DFT results

Calculations on tetragonal RuAuZn2 in P4/mmm, #123 with HSE06 (remark: without LO-TO splitting) yield a top optical phonon of 225 cm-1.
With HSE06, we obtain for monoclinic Ba4NaCuO6 in C2/m, #12 a volume of 17.6 Å³/atom.
With MACE-MPA-0 (machine-learned potential), we obtain for cubic MgNbZn2 in Fm-3m, #225 a bulk modulus of 74 GPa.
With r2SCAN, we obtain for cubic MnCu4In in F-43m, #216 (uniaxial strain ε = +3% along [110]) a net moment of 0.70 μB/atom.
With PBEsol, we obtain for Zr4RuPd in P4/mmm a resistivity times mean free path, ρλ (in the basal plane) of 10.17 10⁻¹⁶ Ω m², a resistivity times mean free path, ρλ (along c) of 17.62 10⁻¹⁶ Ω m², a Poisson's ratio (Hill average) of 0.319, a longitudinal speed of sound in a polycrystal of 5.131 km/s, a transverse speed of sound in a polycrystal of 2.647 km/s and an elastic Debye temperature of 331.3 K.
Calculations on tetragonal Zr2As in P4/nmm, #129 with r2SCAN yield a volume of 19.8 Å³/atom.
Calculations on trigonal Ru3AlNi2 in P3m1, #156 with r2SCAN (remark: doubtful: the cells may be in different spin or electronic states, so their differences needn't come from the stated change) yield a density of states within about 0.2 eV of the Fermi level of 0.783 states/eV per atom.
Calculations on monoclinic MgY2F8 in C2/m, #12 (uniaxial strain ε = -1.5% along [010]) with PET-OMat-S (machine-learned potential) yield an energy relative to the unstrained cell of 1.536 meV/atom and a uniaxial stress, positive in tension of -2.471 GPa.